In-Ga-Zn oxide (amorphous, 1:3:6 metal atomic ratio), O atom (bonded to 1 In and 2 Ga; 3.26 Å from the defect) at an O vacancy holding one H (charge +1; as H on metal; the missing O was bonded to 1 In, 1 Ga and 2 Zn; nearest metals Zn at 1.9 Å, Zn at 2.0 Å, Ga at 2.4 Å, In at 2.4 Å and Zn at 2.9 Å)
functional: r2SCAN
remark: such values missed their lab check; a learned potential made the glass
¹⁷O NMR quadrupolar coupling parameter C_Q: 4.51 MHz
quadrupole asymmetry parameter η: 0.50

copper at the coherent Ir(111)//Ru(0001) interphase boundary, one solute atom per 0.77 nm², with Ru strained 0.5% and 0.5% to fit a 1:1 surface-cell match at 0° rotation
functional: RPBE
remark: the same calculation in r2SCAN missed its lab check; an idealized interface, with no sites tried inside the Ru; the conductor would break within itself first
solute-induced change in the work of separation per solute atom in the Rice-Wang model, solute on the Ru side after fracture (negative = embrittling): -0.15 eV

antipolar orthorhombic (Pbca) Hf0.25Zr0.75O2 with Si on 3.12% of the cation sites, stress-free, one quasi-random Zr24Hf7SiO64 cell
functional: LDA
remark: not checked against measurements
energy difference from the polar Pca2_1 phase, E − E(Pca2_1): -1.4 meV per formula unit

baddeleyite (ZrO<sub>2</sub>), Al<sub>Zr</sub>-La<sub>Zr</sub> associate, charge -1, spin 1/2, about C1 symmetry, nucleus: O with 3 Zr at 2.05 to 2.14 Å, 4.8 Å from the atom with the most spin
functional: r2SCAN on HSE06 geometries
remark: this charge is never the stable one
C<sub>Q</sub>(¹⁷O): -0.40 MHz
N↑ − N↓ in the atom's Voronoi cell: 0.021 electrons

wurtzite GaN, Be<sub>Ga</sub>-Fe<sub>Ga</sub> associate, charge 0, spin 3, about C1 symmetry, nucleus: Fe with 4 N at 1.96 to 1.98 Å, part of the defect and with the most spin
functional: HSE06
remark: transition-metal guests' couplings missed their lab check; a state with opposed spins is lower; not HSE06's ground state; the orbital term is left out, and may be large
isotropic component of the ⁵⁷Fe A tensor: -12.8 MHz
anisotropic ⁵⁷Fe hyperfine coupling constant b (A∥ = a + 2b): -0.04 MHz

C on N's site near the interface of pseudomorphic Al0.25Ga0.75N on GaN(0001), 3.6 Å into the Al0.25Ga0.75N from interface 1, the Ga face, (0001), of GaN against Al0.25Ga0.75N
functional: TASK
remark: one site in one model; the same calculation in HSE06 missed its lab check
0/-1 CTL relative to the GaN VBM: 0.51 eV

Ca on Ga's site with added H near the interface of Al2O3 on GaN(0001), at a depth of 3.3 Å in GaN, measured from interface 1 between its Ga face (0001) and Al<sub>2</sub>O<sub>3</sub>
functional: HISS
remark: one site in one model; its depth differs with its charge; not checked against measurements
passivation energy referenced to molecular H<sub>2</sub> (negative = exothermic, E<sub>F</sub> at mid-gap of GaN): -0.90 eV

InGaZnO<sub>4</sub> [P2/m], Al<sub>Ga</sub>-V<sub>Zn</sub> associate, ordered-cation model, N↑ − N↓ equivalent to 0 μB at q = 0 and 1 μB at q = -1, q = 0 not in its lowest-energy configuration but a metastable one
functional: r2SCAN
remark: one charge is never the lowest (negative U); may be a broken-symmetry spin state; from an extrapolated curve; such values missed their lab check
E<sub>rel</sub> (q = 0, from the q = -1 geometry): 0.31 eV
electron–phonon coupling strength (Huang–Rhys factor) in charge state 0, from the geometry of charge state -1: 5.9

wurtzite ZnO [P6<sub>3</sub>mc], Cu<sub>Zn</sub>-Si<sub>Zn</sub> associate, charge +1, C1 symmetry, local vibrational mode: the 3rd highest of 6
functional: RPBE at r2SCAN's lattice
remark: its lab check passed, but had no case like this
harmonic frequency: 803 cm^-1

monoclinic HfO<sub>2</sub>, S<sub>O</sub>-H<sub>i</sub> associate, charge 0, spin 1/2, on the O site with 3 Hf at a mean 2.08 Å, about C1 symmetry, nucleus: O with 3 Hf at 2.05 to 2.11 Å and 1 H at 2.31 Å, 2.31 Å from the atom with the most spin
functional: r2SCAN on HSE06 geometries
remark: this charge is never the stable one
C<sub>Q</sub>(¹⁷O): -0.77 MHz
N↑ − N↓ in the atom's Voronoi cell: 0.019 electrons

hydroxylated alpha-phase Al<sub>2</sub>O<sub>3</sub> (0001) with 15.3 × 10¹⁴ bridging OH groups per cm², F atom (bonded to Ta; accepting an H bond from O; one of 5 alike) of intact adsorbed TaF5, at a coverage of 0.73/nm²
functional: r2SCAN ΔSCF on r2SCAN+rVV10 geometries
remark: not checked against measurements; a bond of the surface opens
E<sub>B</sub>(F 1s) minus mean E<sub>B</sub> of the 5 F bonded to Ta in gaseous TaF<sub>5</sub>: -2.88 eV
ΔBE_i(F 1s) vs. gas-phase TaF<sub>5</sub> (F bonded to Ta), mean over 5 such atoms: -1.81 eV
CLS_FS of F 1s with respect to F bonded to Ta in gaseous TaF<sub>5</sub>, a mean over 5 such atoms: -1.07 eV

exchange reaction AlH(CH<sub>3</sub>)<sub>2</sub>(g) + SiCl(CH<sub>3</sub>)<sub>3</sub>(g) → AlH(CH<sub>3</sub>)Cl(g) + Si(CH<sub>3</sub>)<sub>4</sub>(g)
functional: ωB97M-V//ωB97X-D3(BJ)
Eckart tunnelling correction κ for the highest-energy TS at 100 °C: 1
Eckart tunnelling correction κ for the highest-energy TS at 200 °C: 1
Eckart tunnelling correction κ for the highest-energy TS at 300 °C: 1
Eckart tunnelling correction κ for the highest-energy TS at 400 °C: 1

Ti<sub>3</sub>SiC<sub>2</sub> [P6<sub>3</sub>/mmc], vacancy-assisted zirconium migration, substitutional on the Si site, paired with V_Si
functional: PBEsol on r2SCAN geometries
remark: not checked against measurements; activation energies built on it missed their lab check
migration barrier within the (001) plane: 1.01 eV
highest saddle-point energy for solute jumps, relative to the most stable solute–vacancy pair: 1.01 eV

GaAs (space group F-43m) doped with 6.9×10²⁰ cm⁻³ Cl occupying 3.12% of the As sublattice, host at its undoped r2SCAN lattice constants, regularly spaced neutral dopants with local mm2 symmetry, without spin-orbit effects
functional: r2SCAN
remark: not checked against measurements
energy of the L valley above the CBM (undoped): 0.409 eV
change from undoped to doped in the band-edge-referenced energy of the L conduction valley: -0.105 eV

(001) SnF<sub>4</sub>, top Sn atom (originally bonded to 6 F) carrying 4 SCH3 (the surface has 4 F fewer), cell area 1.65 nm²
functional: r2SCAN+rVV10
remark: a state may be metastable
q<sub>Bader</sub>(Sn): 1.68 e
total Bader charge of the ligands: -0.85 e
outward displacement of the Sn atom: 2.32 Å
shortest Sn–surface bond length: 2.19 Å
number of bonds still linking the Sn atom to the surface: 1

β-Ga<sub>2</sub>O<sub>3</sub> [C2/m], C<sub>O</sub>-Ge<sub>Ga</sub> associate, charge 0, spin 1/2, on the Ga site with 4 O at a mean 1.84 Å and the O site with 3 Ga at a mean 1.87 Å, about C1 symmetry, nucleus: Ga with 1 C at 1.93 Å and 5 O at 1.97 to 2.20 Å, 1.93 Å from the atom with the most spin
functional: DD-PBE0 on HSE06 geometries
nuclear quadrupole coupling constant (NQCC) of gallium-69: -53.5 MHz
N↑ − N↓ in the atom's Voronoi cell: 0.001 electrons

cleavage of the Ge–H bond in the Ge(SiH<sub>3</sub>)<sub>3</sub>–H cluster model of SiGe by NH<sub>2</sub>O⁻ in aqueous solution, 1 M etchant, 3 more waters treated explicitly, associative channel
functional: ωB97M-V/SMD//B3LYP-D4
remark: this method missed its lab check; ωB97M-V's barriers for Ge and SiGe are far above those from measured etch rates
ΔG‡ at 25 °C (maximum rise in G from the reactants or any prior minimum): 126.0 kJ/mol
log₁₀(k<sub>TST</sub>/s⁻¹) per bond (25 °C, [etchant] = 1 M): -9.3
base-10 logarithm of the second-order rate constant per bond in L/(mol·s) from the Eyring equation at 25 °C and infinite dilution: -9.3

Si(100)-(2×1), with one H on each dimer atom, etch step (*Si)2(*SiH)Si• + CCl4(g) → (*Si)2(*SiH)SiCl + CCl3(g) (the dangling bond taking Cl from CCl4), 1.18 nm² cell
functional: HSE06-D3(BJ)//r2SCAN+rVV10 with a ωB97M-V cluster correction
remark: not checked against measurements
initial-state adsorption energy E<sub>ad</sub> (negative for binding): -0.42 eV
reaction energy from separated reactants to separated products: -1.39 eV
ΔE<sub>rxn</sub> from isolated reactants to adsorbed products (before desorption): -1.64 eV
desorption energy E<sub>des</sub> of the volatile product: 0.26 eV

NH<sub>2</sub>/NH-terminated a-Si<sub>3</sub>N<sub>4</sub> (4.3 NH<sub>2</sub> nm⁻², 4.3 NH nm⁻²), etch step (*N)2(*NH)Si(OH) + H2O(g) → (*N)(*NH)Si(OH)2 + *NH (H2O breaking the Si-N back bond (to *N)), central Si with r(Si–O) = 1.64 Å and r(Si–N) = 1.71, 1.79, 1.86 Å before reaction, scissile bond 1.86 Å, A<sub>cell</sub> = 1.16 nm²
functional: r2SCAN+rVV10
remark: this method missed its lab check on barriers; a higher saddle may lie on the way; its edge-sharing tetrahedra may be unusually reactive; one patch of a glass that a learned potential made; one site of one small amorphous model; the surface is metastable, as it has a lower form
ΔE‡ relative to the adsorbed reactants: 1.55 eV
E(TS) − E(separated reactants): 0.78 eV
ΔE‡_rev: 2.72 eV

Pbca HfO<sub>2</sub> doped with 3.12% Sr on the cation sublattice, with 1.56% charge-compensating plus 1.56% uncompensated vacancies on the O sublattice, fully relaxed Hf<sub>31</sub>SrO<sub>62</sub> supercell, one special quasi-random structure
functional: HSE06 on r2SCAN+rVV10 geometries
remark: not checked against measurements
calculated VBM–CBM gap (counting any defect levels): 2.58 eV

GaN (wurtzite), Zn content 8.33% and Zr content 8.33% of cation sites, (0001) film, biaxial strain ε = +2%, one quasi-random cation arrangement in a Ga<sub>40</sub>Zn<sub>4</sub>Zr<sub>4</sub>N<sub>48</sub> cell
functional: r2SCAN+rVV10
remark: the same calculation in HSE06 missed its lab check
calculated VBM–CBM gap (counting any defect levels): 1.87 eV

amorphous In-Ga-Zn oxide (In:Ga:Zn = 3:2:1), O atom (bonded to 3 In and 1 Ga; 3.96 Å from the defect) at an O vacancy holding one H (charge -1; as H on metal; the missing O was bonded to 3 In; nearest metals In at 1.9 Å, In at 2.0 Å, In at 2.4 Å, In at 3.0 Å and Ga at 3.5 Å)
functional: LAK on r2SCAN geometries
remark: such values missed their lab check; a learned potential made the glass; metals trap two of the electrons, and in HSE06 such forms are almost never as stable as charge +1
¹⁷O NMR quadrupolar coupling parameter C_Q: 2.49 MHz

amorphous SiO<sub>2</sub> with 4.1 OH/nm², band of the antisymmetric deformation of CH3 bonded to N (3 modes per cell) at the reacting site before the step O-H* + (O)2Hf(C5H5)(NMe2)* → (O)3Hf(C5H5)* + HNMe2 (earlier: HfCp(NMe2)3 binds at O-H and loses NMe2 as HNMe2, then the grafted group loses NMe2 as HNMe2 to another O-H), simulation cell of 1.5 nm²
functional: PBEsol
remark: not checked against measurements; one small patch, and a learned potential made the glass; rough, from few k-points
infrared band strength per cell, summed over the two in-plane axes: 42 km/mol

tetragonal (P42/nmc) ZrO2 with Nb on 6.25% of the cation sites and N on 3.12% of the anion sites, stress-free, one quasi-random Zr30Nb2O62N2 cell
functional: r2SCAN+rVV10
mean bond length around N: 2.020 Å